DFT results

PBEsol (partly with r2SCAN force constants) + T-matrix and Boltzmann transport predicts that a tungsten substitutional on zinc (W_{Zn}) in ZnInGaO4 (R3m) (ordered cell, q = +4, no phonon-electron scattering, isotropic average) (remark: the same calculation in r2SCAN missed its lab check on dopants that give free carriers; the defect's scattering is probably a little low; the real, disordered material conducts heat much less well) has a threshold defect concentration (lowering the lattice thermal conductivity at 300 K by 10%) of 1e+19 cm⁻³ and a threshold defect concentration (lowering the lattice thermal conductivity at 300 K by 50%) of 2.1e+20 cm⁻³. r2SCAN + T-matrix and Boltzmann transport gives an oxygen substitutional on carbon (O_{C}) in 3C-SiC (F-43m) (charge state +2, free-carrier scattering neglected) (remark: this method missed its lab check on dopants that give free carriers; the defect's scattering is probably a little low; may not be converged in the phonon mesh) a threshold defect concentration (lowering the lattice thermal conductivity at 300 K by 10%) of 8e+18 cm⁻³ and a threshold defect concentration (lowering the lattice thermal conductivity at 300 K by 50%) of 1.7e+20 cm⁻³. r2SCAN + T-matrix and Boltzmann transport gives Ni on Ga's site in zinc-blende GaAs (F-43m) (charge -1, 2 unpaired electrons, no free-carrier scattering) (remark: this method missed its lab check on dopants that give free carriers; the defect's scattering is probably a little low; leaves out scattering by the defect's spin or reorientation) a threshold defect concentration (lowering the lattice thermal conductivity at 300 K by 10%) of 3.6e+18 cm⁻³ and a threshold defect concentration (lowering the lattice thermal conductivity at 300 K by 50%) of 1e+20 cm⁻³. r2SCAN + T-matrix and Boltzmann transport gives Sb on B's site in zinc-blende BP (F-43m) (charge +2, no free-carrier scattering) (remark: this method missed its lab check on dopants that give free carriers) a threshold defect concentration (lowering the lattice thermal conductivity at 300 K by 10%) of 9.2e+17 cm⁻³ and a threshold defect concentration (lowering the lattice thermal conductivity at 300 K by 50%) of 2.6e+19 cm⁻³. r2SCAN + T-matrix and Boltzmann transport predicts that O on P's site in zinc-blende GaP (F-43m) (charge -1, no free-carrier scattering) (remark: this method missed its lab check on dopants that give free carriers; the defect's scattering is probably a little low) has a threshold defect concentration (lowering the lattice thermal conductivity at 300 K by 10%) of 2.7e+18 cm⁻³ and a threshold defect concentration (lowering the lattice thermal conductivity at 300 K by 50%) of 4.6e+19 cm⁻³. r2SCAN + T-matrix and Boltzmann transport predicts that substitutional iodine (I_{C}) in C (Fd-3m) (charge state +1, free-carrier scattering neglected) (remark: this method missed its lab check on dopants that give free carriers) has a threshold defect concentration (lowering the lattice thermal conductivity at 300 K by 10%) of 8e+17 cm⁻³ and a threshold defect concentration (lowering the lattice thermal conductivity at 300 K by 50%) of 1.1e+19 cm⁻³. PBEsol (partly with r2SCAN force constants) + T-matrix and Boltzmann transport gives a vanadium substitutional on tin in tetragonal rutile SnO2 (direction-averaged, defect charge +1, carrier-phonon scattering not included) (remark: the same calculation in r2SCAN missed its lab check on dopants that give free carriers; the defect's scattering is probably a little low; the change in the bonds probably reaches beyond the atoms calculated) a threshold defect concentration (lowering the lattice thermal conductivity at 300 K by 10%) of 3.2e+19 cm⁻³ and a threshold defect concentration (lowering the lattice thermal conductivity at 300 K by 50%) of 4.8e+20 cm⁻³. r2SCAN + T-matrix and Boltzmann transport gives interstitial As in alpha-Al2O3 (R-3c) (charge +3, no free-carrier scattering, averaged over directions) (remark: this method missed its lab check on dopants that give free carriers; the defect's scattering is probably a little low) a threshold defect concentration (lowering the lattice thermal conductivity at 300 K by 10%) of 1.5e+19 cm⁻³ and a threshold defect concentration (lowering the lattice thermal conductivity at 300 K by 50%) of 2.5e+20 cm⁻³. r2SCAN + T-matrix and Boltzmann transport predicts that substitutional lead (Pb_{Ge}) in diamond-cubic Ge (Fd-3m) (uncharged) (remark: this method missed its lab check) has a threshold defect concentration (lowering the lattice thermal conductivity at 300 K by 10%) of 7.4e+18 cm⁻³ and a threshold defect concentration (lowering the lattice thermal conductivity at 300 K by 50%) of 1.8e+20 cm⁻³. r2SCAN + T-matrix and Boltzmann transport gives a vacancy on the As sublattice of zinc blende AlAs (F-43m) (charge state +3, free-carrier scattering neglected) (remark: this method missed its lab check on dopants that give free carriers; the defect's scattering is probably a little low; a lower structure may have been missed; this charge state may not be the stable one) a threshold defect concentration (lowering the lattice thermal conductivity at 300 K by 10%) of 1.4e+18 cm⁻³ and a threshold defect concentration (lowering the lattice thermal conductivity at 300 K by 50%) of 1.7e+19 cm⁻³. r2SCAN + T-matrix and Boltzmann transport gives an arsenic interstitial defect (As_{i}) in wurtzite AlN (P63mc) (direction-averaged, defect charge -1, carrier-phonon scattering not included) (remark: this method missed its lab check on dopants that give free carriers; the defect's scattering is probably a little low; rough, as an atom is too loosely held to be harmonic) a threshold defect concentration (lowering the lattice thermal conductivity at 300 K by 10%) of 9.2e+17 cm⁻³ and a threshold defect concentration (lowering the lattice thermal conductivity at 300 K by 50%) of 1.7e+19 cm⁻³. r2SCAN + T-matrix and Boltzmann transport gives a phosphorus substitutional on gallium (P_{Ga}) in zinc blende GaSb (uncharged) (remark: this method missed its lab check; rough, as its electronic state depends on the k-points) a threshold defect concentration (lowering the lattice thermal conductivity at 300 K by 10%) of 9.1e+17 cm⁻³ and a threshold defect concentration (lowering the lattice thermal conductivity at 300 K by 50%) of 2.7e+19 cm⁻³. r2SCAN + T-matrix and Boltzmann transport predicts that a zinc substitutional on magnesium (Zn_{Mg}) in periclase (MgO) (uncharged) (remark: this method missed its lab check) has a threshold defect concentration (lowering the lattice thermal conductivity at 300 K by 10%) of 5.4e+19 cm⁻³. r2SCAN + T-matrix and Boltzmann transport gives a magnesium substitutional on silicon (Mg_{Si}) in β-Si3N4 (neutral defect with 2 unpaired electrons, directionally averaged) (remark: this method missed its lab check; leaves out scattering by the defect's spin or reorientation; this method makes the pure crystal's conductivity far too high; a defect's relative effect may be much too large; the force constants are rough; sensitive to a small gap between the defect's levels) a threshold defect concentration (lowering the lattice thermal conductivity at 300 K by 10%) of 3.8e+18 cm⁻³ and a threshold defect concentration (lowering the lattice thermal conductivity at 300 K by 50%) of 5e+19 cm⁻³. HSE06 (partly with r2SCAN force constants) + T-matrix and Boltzmann transport gives interstitial Ar in diamond cubic Si (Fd-3m) (neutral) (remark: the same calculation in r2SCAN missed its lab check) a threshold defect concentration (lowering the lattice thermal conductivity at 300 K by 10%) of 7.5e+18 cm⁻³ and a threshold defect concentration (lowering the lattice thermal conductivity at 300 K by 50%) of 1.2e+20 cm⁻³. r2SCAN + T-matrix and Boltzmann transport gives a selenium substitutional on germanium (Se_{Ge}) in zinc blende GeSi (ordered cell, defect charge +2, scattering by free carriers not included) (remark: this method missed its lab check on dopants that give free carriers; the real, disordered material conducts heat much less well) a threshold defect concentration (lowering the lattice thermal conductivity at 300 K by 10%) of 2.9e+19 cm⁻³ and a threshold defect concentration (lowering the lattice thermal conductivity at 300 K by 50%) of 3.7e+20 cm⁻³. HSE06 (partly with r2SCAN force constants) + T-matrix and Boltzmann transport gives a tin substitutional on zinc (Sn_{Zn}) in wurtzite ZnO (P63mc) (direction-averaged, defect charge +2, carrier-phonon scattering not included) (remark: the same calculation in r2SCAN missed its lab check on dopants that give free carriers; the defect's scattering is probably a little low; the change in the bonds probably reaches beyond the atoms calculated) a threshold defect concentration (lowering the lattice thermal conductivity at 300 K by 10%) of 2e+19 cm⁻³ and a threshold defect concentration (lowering the lattice thermal conductivity at 300 K by 50%) of 3.1e+20 cm⁻³. r2SCAN + T-matrix and Boltzmann transport gives an aluminum interstitial defect (Al_{i}) in α-GaN (direction-averaged, defect charge +3, carrier-phonon scattering not included) (remark: this method missed its lab check on dopants that give free carriers; the defect's scattering is probably a little low) a threshold defect concentration (lowering the lattice thermal conductivity at 300 K by 10%) of 2.4e+18 cm⁻³ and a threshold defect concentration (lowering the lattice thermal conductivity at 300 K by 50%) of 3.3e+19 cm⁻³. PBEsol (partly with r2SCAN force constants) + T-matrix and Boltzmann transport predicts that Sn on Zn's site in zinc-blende ZnSe (F-43m) (charge +2, no free-carrier scattering) (remark: the same calculation in r2SCAN missed its lab check on dopants that give free carriers; the defect's scattering is probably a little low; the change in the bonds probably reaches beyond the atoms calculated) has a threshold defect concentration (lowering the lattice thermal conductivity at 300 K by 10%) of 4.5e+19 cm⁻³ and a threshold defect concentration (lowering the lattice thermal conductivity at 300 K by 50%) of 6.5e+20 cm⁻³. HSE06 (partly with r2SCAN force constants) + T-matrix and Boltzmann transport gives a germanium substitutional on boron (Ge_{B}) in zinc blende BAs (charge state +1, free-carrier scattering neglected) (remark: the same calculation in r2SCAN missed its lab check on dopants that give free carriers; from a small supercell, whose images affect the defect strongly) a threshold defect concentration (lowering the lattice thermal conductivity at 300 K by 10%) of 5.8e+17 cm⁻³ and a threshold defect concentration (lowering the lattice thermal conductivity at 300 K by 50%) of 6.7e+18 cm⁻³. HSE06 (partly with r2SCAN force constants) + T-matrix and Boltzmann transport gives a sodium substitutional on indium (Na_{In}) in bixbyite In2O3 (In site with C2 symmetry, neutral charge state) (remark: the same calculation in r2SCAN missed its lab check) a threshold defect concentration (lowering the lattice thermal conductivity at 300 K by 10%) of 5.1e+19 cm⁻³ and a threshold defect concentration (lowering the lattice thermal conductivity at 300 K by 50%) of 8.9e+20 cm⁻³. r2SCAN + T-matrix and Boltzmann transport gives a nitrogen substitutional on oxygen (N_{O}) in β-Ga2O3 (3-coordinated O site next to two Ga_tet, net charge -1, free-carrier scattering not included, orientational average) (remark: this method missed its lab check on dopants that give free carriers; the defect's scattering is probably a little low) a threshold defect concentration (lowering the lattice thermal conductivity at 300 K by 10%) of 3.5e+20 cm⁻³. r2SCAN + T-matrix and Boltzmann transport gives a molybdenum substitutional on aluminum (Mo_{Al}) in cubic AlP (charge state +1, 2 unpaired electrons, free-carrier scattering neglected) (remark: this method missed its lab check on dopants that give free carriers; the defect's scattering is probably a little low; leaves out scattering by the defect's spin or reorientation) a threshold defect concentration (lowering the lattice thermal conductivity at 300 K by 10%) of 4.9e+18 cm⁻³ and a threshold defect concentration (lowering the lattice thermal conductivity at 300 K by 50%) of 7.7e+19 cm⁻³. HSE06 (partly with r2SCAN force constants) + T-matrix and Boltzmann transport predicts that a silicon substitutional on aluminum (Si_{Al}) in zinc blende AlSb (charge state +1, free-carrier scattering neglected) (remark: the same calculation in r2SCAN missed its lab check on dopants that give free carriers; the defect's scattering is probably a little low) has a threshold defect concentration (lowering the lattice thermal conductivity at 300 K by 10%) of 2.6e+19 cm⁻³ and a threshold defect concentration (lowering the lattice thermal conductivity at 300 K by 50%) of 4.8e+20 cm⁻³.